NbPbSi2C2Sn2 [Pm], (1,1) superlattice; DFT (PBEsol); formation energy 0.26 eV per atom
ScTaO4 [Cmmm]; SevenNet-l3i5+D3(BJ) (machine-learned potential); formation energy -3.19 eV per atom